Simulation summary

* slab model of the monoclinic HfO₂ (010) surface (P21/c, free-standing, 6 cation layers), with 4 H2O taken up on each face per 26 Å² cell: HSE06 on r2SCAN+rVV10 geometries (remark: not checked against measurements) E − E_ref (ref.: bulk monoclinic P21/c with isolated H₂O at 0 K) -220.4 meV per cation